Computed values

Task: estimate the LDA result for a sheet of Sb6Se2Te7 (Cm) (2 layers) (remark: doubtful).
Answer: EA 4.38 eV

Q: What does PBEsol give for the (010) surface of AgMnBr3 (C2/m) (12.2 Å film)?
A: The EA is 4.58 eV.

Q: What does LDA give for the (110) surface plane of monoclinic Ge5Si (C2/m, no. 12) (H-capped slab of thickness 7.6 Å) (remark: doubtful: the k-points may have missed a band edge, or a crossing of bands)?
A: The EA is 3.23 eV.

Q: What does r2SCAN+D3(BJ)+SOC give for a freestanding sheet of monoclinic Pt2Se3Te (Pm, no. 6) (1L nanosheet) (remark: doubtful)?
A: The EA is 4.12 eV.

Q: What does HSE06+D3(BJ) give for a freestanding sheet of orthorhombic indium(III) sulfide (Pbam, no. 55) (2-layer)?
A: The EA is 4.38 eV.

Task: estimate the r2SCAN result for a film with its surfaces parallel to the (11-20) planes of Ba4CaTe5 (around 10 Å thick, {110} surface in the parent cubic setting).
Answer: EA 2.35 eV

Task: estimate the PBEsol result for the (010) surface plane of monoclinic BeS2Zn (Cm, no. 8) (9.0 Å thin film).
Answer: EA 3.62 eV

Task: estimate the rVV10 result for a freestanding sheet of trigonal PbTe2Zn (P3m1, no. 156) (2-layer).
Answer: EA 4.70 eV

Task: estimate the HSE12s result for the (100) surface plane of tetragonal Cd5STe4 (I-4m2, no. 119) (6.8 Å thin film).
Answer: EA 3.78 eV

Q: What does r2SCAN give for a (11-20) film of SrIn2SnO6 (about 11 Å thick (on the ordered crystal's own axes), with S for the outermost O)?
A: The EA is 4.63 eV.

Q: What does r2SCAN give for Sn replacing Si (Sn_Si) in a sheet of silicon ditelluride (1 in every 8 substituted) (remark: doubtful)?
A: The EA is 3.88 eV.

Q: What does PBEsol give for the (11-20) surface of KRuTeO6 (P312) (5.2 Å film) (remark: not the ground state)?
A: The EA is 4.55 eV.

Q: What does mTASK give for the (100) surface of AgCl (P42/mnm) (14.1 Å film)?
A: The EA is 3.29 eV.
In the lab, AgCl (Fm-3m) shows an electron affinity of 3 eV.

Q: What does r2SCAN+D3(BJ) give for the (11-20) surface of KYO2 (P63/mmc) (3.4 Å film)?
A: The EA is 1.04 eV.

Task: estimate the PBEsol result for the (100) surface plane of orthorhombic hafnia (Pmn21, no. 31) (8.5 Å thin film).
Answer: EA 2.26 eV
Measurements on HfO2 (phase not stated) find an electron affinity of 2.5 eV.

Q: What does r2SCAN+rVV10 give for the (001) surface plane of orthorhombic Ca3CrN3 (Cmcm, no. 63) (5.0 Å thin film)?
A: The EA is 2.81 eV.

Task: estimate the r2SCAN+D4 result for a freestanding sheet of monoclinic SbSe2 (C2/m, no. 12) (4-layer).
Answer: EA 3.96 eV

Task: estimate the r2SCAN result for the (101) surface plane of tetragonal F8Fe2Mn (I-42m, no. 121) (8.7 Å thin film) (remark: not the ground state).
Answer: EA 7.36 eV

Q: What does PBEsol+D3(BJ) give for the (010) surface plane of monoclinic LaP2Sb (Cm, no. 8) (15.9 Å thin film)?
A: The EA is 4.27 eV.

Q: What does HISS give for Cl replacing S (Cl_S) in a sheet of strontium dithionate (doped with 12.5% chlorine) (remark: doubtful)?
A: The EA is 4.22 eV.

Task: estimate the SCAN+rVV10 result for the (010) surface plane of monoclinic Bi2GeSe5Sn (Cm, no. 8) (8.7 Å thin film).
Answer: EA 4.47 eV

Q: What does r2SCAN give for the (11-20) surface of BaGaSnH (P3m1) (4.5 Å film)?
A: The EA is 3.20 eV.

Task: estimate the LDA result for the (010) surface plane of monoclinic scandium dioxide (C2/m, no. 12) (10.1 Å thin film).
Answer: EA 2.23 eV

Task: estimate the rSCAN result for the (001) surface plane of tetragonal aluminium phosphide (P42/mnm, no. 136) (11.7 Å thin film).
Answer: EA 3.74 eV

Task: estimate the PBEsol result for the (100) surface plane of tetragonal Cl4Cs2I2Pd (I4/mmm, no. 139) (16.1 Å thin film).
Answer: EA 5.59 eV

Q: What does vdW-DF give for the (100) surface of YCuSTe (P21/c) (12.4 Å film)?
A: The EA is 3.48 eV.

Task: estimate the r2SCAN result for the neutral Ra vacancy (V_Ra) in a sheet of Br6Ga2Ra (supercell of 36 atoms).
Answer: EA 6.35 eV

Q: What does HSE06 give for a sheet of HgPH3 (P21/m) (2 layers)?
A: The EA is 2.65 eV.

Q: What does LDA give for the (11-20) surface plane of trigonal N3ScY2 (P-3m1, no. 164) (6.7 Å thin film)?
A: The EA is 2.35 eV.

Task: estimate the HISS result for the (010) surface plane of monoclinic CdPb3SSe3 (Cm, no. 8) (4.2 Å thin film).
Answer: EA 2.89 eV

Task: estimate the rVV10 result for a freestanding sheet of monoclinic HgSe2Te (C2/m, no. 12) (3-layer).
Answer: EA 4.66 eV

Task: estimate the r2SCAN+D3(BJ) result for a freestanding sheet of monoclinic Hf5S7Se3 (Cm, no. 8) (1L nanosheet).
Answer: EA 4.99 eV